{"formula": "CH3CH2OH(ads) on Ru(0001) at a preadsorbed dmpd coverage of 1.3 nm⁻²", "case": "1.59 nm² cell, dmpd: 2,4-dimethylpentadienyl", "xc": "RPBE//rev-vdW-DF2", "remark": "the same calculation in rev-vdW-DF2 missed its lab check on clean surfaces; the clean surface's cell may differ in width", "change in adsorption energy relative to the clean surface (positive = weaker binding) [eV]": 0.18}